Computed values

Si(111) with one H bonded to every outermost Si atom, etch step H2O2(g) → H2O (near the surface, with no covalent bond to it) + O (on its neighbour Si and the site's own Si), with the surface's Si-Si (the named bond) parted (the first reaction of H2O2 near the Si-Si back bond of (*Si)2Si(OH)2; once the site has reacted with 1 H2O), 1.15 nm² surface cell
functional: r2SCAN+rVV10
remark: not checked against measurements
adsorption energy before reaction (negative if bound): -0.52 eV
reaction energy (from the separated reactants to the product): -5.56 eV

α-cristobalite SiO2(101) terminated by 4.9 non-geminal single silanol groups per nm², reaction Ge-O-H* + Hf(NMe2)4 → Ge-O-Hf(NMe2)3* + HNMe2 (next cycle's ligand exchange; following O-H* + GeCl4 → O-GeCl3* + HCl and then O-GeCl3* + H2O → O-GeCl2(OH)* + HCl and then O-GeCl2(OH)* + H2O → O-GeCl(OH)2* + HCl and then O-GeCl(OH)2* + H2O → O-Ge(OH)3* + HCl; the grafted Ge is bonded to one O of the surface), 1.63 nm² surface cell
functional: RPBE//r2SCAN+rVV10
remark: not checked against measurements
adsorption energy before reaction (negative if bound): 0.22 eV
reaction energy (from the separated reactants to the separated products, at the best site found): -0.29 eV
reaction energy (from the separated reactants to the adsorbed products, before desorption): 0.46 eV

Ge(110)-H surface, reaction Ge2H6(g) + H* → GeH3* + GeH4(g) (exchange with a surface group; the molecule's Ge atom gives one of its own H atoms to the leaving group, and takes the surface's) at a surface Ge atom, 1.36 nm² surface cell
functional: ωB97M-V//r2SCAN+rVV10 with a CCSD(T) cluster correction
remark: not checked against measurements
adsorption energy before reaction (negative if bound): -0.31 eV
reaction energy (from the separated reactants to the separated products): -0.27 eV
reaction energy (from the separated reactants to the adsorbed products, before desorption): -0.45 eV
desorption energy of the gaseous product: 0.18 eV

a-Si3N4 slab carrying 4.3 F and 4.3 NH per nm² of surface, etch step (*N)3SiF + HCl(g) → (*N)2SiClF + *NH (HCl breaking the Si-N back bond), Si site with initial bond lengths Si-F 1.58 Å and Si-N 1.73, 1.77, 1.80 Å, breaking the 1.77 Å bond, 1.16 nm² cell
functional: r2SCAN+rVV10
remark: not checked against measurements; one patch of a glass that a learned potential made; one site of one small amorphous model; the surface is metastable, as it has a lower form
adsorption energy before reaction (negative if bound): -0.40 eV
reaction energy (from the separated reactants to the product, at the best site found): -1.46 eV

otherwise H-terminated Si(110), reaction Si2H6(g) → SiH3* + SiH3* (dissociative adsorption; SiH3 goes to the Ge atom and SiH3 to the Si atom) at two bonded surface atoms (bare Si and bare Ge), 1.25 nm² surface cell
functional: rev-vdW-DF2//r2SCAN+rVV10
remark: not checked against measurements
adsorption energy before reaction (negative if bound): -0.43 eV
reaction energy (from the separated reactants to the product): -1.98 eV

bare Al(111), etch step CCl4(g) → CCl3 (near the surface, with no covalent bond to it) + Cl (on 1 Al) (CCl4 breaking its C-Cl bond), 1.10 nm² cell
functional: r2SCAN+rVV10
remark: not checked against measurements
adsorption energy before reaction (negative if bound): -0.37 eV

monoclinic HfO2(-111) with hydroxyl coverages of 2.3 OH/nm² (terminal) and 2.3 OH/nm² (bridging), reaction O-Hf(NEt2)3* + H2O → O-Hf(NEt2)2(OH)* + HNEt2 (co-reactant's ligand exchange; following O-H* + Hf(NEt2)4 → O-Hf(NEt2)3* + HNEt2; the grafted Hf is bonded to two O of the surface), 1.31 nm² surface cell
functional: HSE06-D3(BJ)//r2SCAN+rVV10
remark: not checked against measurements
adsorption energy before reaction (negative if bound): -1.20 eV
reaction energy (from the separated reactants to the separated products): -1.06 eV
reaction energy (from the separated reactants to the adsorbed products, before desorption): -0.27 eV

fluorinated β-Ga2O3(010), with 2.9 terminal F and 8.7 bridging F per nm², etch step *GaF3 + HF(g) → *GaF3-F + H (on 1 O) (HF splitting its H-F bond), 1.37 nm² surface cell
functional: HSE06-D3(BJ)//r2SCAN+rVV10
remark: not checked against measurements; the surface is metastable, as it has a lower form
adsorption energy before reaction (negative if bound): -1.18 eV
reaction energy (from the separated reactants to the product): -0.79 eV

NH2/OH/NH-terminated a-Si2N2O (1.7, 3.4 and 3.4 groups/nm², respectively), etch step (*NH)2(*O)Si(OH) + HF(g) → (*NH)2SiF(OH) + *OH (HF breaking the Si-O back bond, with a neighbouring group of the surface as the proton's relay), Si center, neighbors before reaction O (1.62 Å), O (1.66 Å), N (1.70 Å) and N (1.73 Å), scission of the 1.66 Å bond, 1.18 nm² cell
functional: HSE06-D3(BJ)//r2SCAN+rVV10
remark: not checked against measurements; one patch of a glass that a learned potential made; one site of one small amorphous model; the surface is metastable, as it has a lower form
adsorption energy before reaction (negative if bound): -0.47 eV
reaction energy (from the separated reactants to the product, at the best site found): -0.71 eV

step-and-terrace 4H-SiC(0001) surface, H-covered, with a step height of one bilayer, reaction Al(CH3)3(g) + H* → Al(CH3)2* + CH4(g) (exchange with a surface group; the two bonds swap partners) at a surface C atom at a step's edge, 2.62 nm² surface cell
functional: ωB97M-V//r2SCAN+rVV10
remark: not checked against measurements
adsorption energy before reaction (negative if bound): -0.53 eV
reaction energy (from the separated reactants to the separated products): -0.70 eV
reaction energy (from the separated reactants to the adsorbed products, before desorption): -0.83 eV
desorption energy of the gaseous product: 0.13 eV